DFT results

At the PBEsol+DMFT level, Sc2IrPd (Cmmm) shows a largest lasting magnetic moment of any d shell in the paramagnetic regime of 0.013 Bohr magnetons, an instantaneous d-shell moment (maximum over sites) of 0.739 Bohr magnetons and an effective mass enhancement of 1.004.
According to PBEsol+DMFT, CaNiZnSi2 (I-4m2) has a largest lasting magnetic moment of any d shell in the paramagnetic regime of 0.047 Bohr magnetons, an instantaneous d-shell moment (maximum over sites) of 0.943 Bohr magnetons and an effective mass enhancement of 1.125.
According to PBEsol+DMFT, L12 PtPd3 (-3% biaxial strain in the (001) plane) has a largest lasting magnetic moment of any d shell in the paramagnetic regime of 0.093 Bohr magnetons, an instantaneous d-shell moment (maximum over sites) of 0.745 Bohr magnetons and an effective mass enhancement of 1.114.
At the PBEsol+DMFT level, Y2IrNi3 (R-3m) shows a largest lasting magnetic moment of any d shell in the paramagnetic regime of 0.096 Bohr magnetons, an instantaneous d-shell moment (maximum over sites) of 1.034 Bohr magnetons and an effective mass enhancement of 1.327.
At the PBEsol+DMFT level, ScNbS4 (P2/c) shows a largest lasting magnetic moment of any d shell in the paramagnetic regime of 0.000 Bohr magnetons and an instantaneous d-shell moment (maximum over sites) of 1.619 Bohr magnetons.
According to PBEsol+DMFT, molybdenum dinitride (MoN2) (P-6m2) (+0.75% biaxial strain in the (0001) plane) has a largest lasting magnetic moment of any d shell in the paramagnetic regime of 0.000 Bohr magnetons and an instantaneous d-shell moment (maximum over sites) of 1.668 Bohr magnetons.
At the PBEsol+DMFT level, TaRhPtMn (I-4m2) shows a largest lasting magnetic moment of any d shell in the paramagnetic regime of 3.060 Bohr magnetons and an instantaneous d-shell moment (maximum over sites) of 3.335 Bohr magnetons.
According to PBEsol+DMFT, Ti3Sn (Pm-3m) has a largest lasting magnetic moment of any d shell in the paramagnetic regime of 0.375 Bohr magnetons, an instantaneous d-shell moment (maximum over sites) of 1.700 Bohr magnetons and an effective mass enhancement of 1.348.
According to PBEsol+DMFT, Y3Fe2Cd (P4/mmm) (on the lattice of Y3Fe2Zn) has a largest lasting magnetic moment of any d shell in the paramagnetic regime of 1.013 Bohr magnetons, an instantaneous d-shell moment (maximum over sites) of 1.943 Bohr magnetons and an effective mass enhancement of 1.952.
At the PBEsol+DMFT level, ordered Hf0.5Ti0.5Ag (P4mm) shows a largest lasting magnetic moment of any d shell in the paramagnetic regime of 0.115 Bohr magnetons, an instantaneous d-shell moment (maximum over sites) of 1.667 Bohr magnetons and an effective mass enhancement of 1.096.
According to PBEsol+DMFT, LaNiSb2 (P4/nmm) (+1% biaxial strain in the (110) plane) has a largest lasting magnetic moment of any d shell in the paramagnetic regime of 0.077 Bohr magnetons, an instantaneous d-shell moment (maximum over sites) of 0.955 Bohr magnetons and an effective mass enhancement of 1.203.
According to PBEsol+DMFT, TiNbGe (Ima2) has a largest lasting magnetic moment of any d shell in the paramagnetic regime of 0.119 Bohr magnetons, an instantaneous d-shell moment (maximum over sites) of 1.751 Bohr magnetons and an effective mass enhancement of 1.145.